PBEsol gives a substitutional sodium atom in Ge (charge -3, Na relaxed off the site, like an interstitial beside a vacancy) (remark: from a small supercell, whose images affect the defect strongly; the host's gap nearly or wholly closes in this functional; rough, as an atom is too loosely held to be harmonic; sensitive to a small gap between the defect's levels) a longitudinal spring constant between sodium and its nearest germanium atom among the neighbors of its relaxed and initial positions of 2.4 eV/Å², a k_stretch(Na–Ge) for the 2nd nearest Ge neighbouring Na or its starting site of 2.7 eV/Å², a radial force constant for the 3rd to 4th shortest Na–Ge contacts (counting Ge atoms neighbouring Na or its unrelaxed site) of 2.1 eV/Å², a k_stretch(Na–Ge) for the 5th–6th closest Ge to Na among those adjacent to it or to its initial site of 0.7 eV/Å² and a stretching constant k(Na–Ge) for the 7th nearest Ge among atoms neighboring Na or its starting site of 0.6 eV/Å².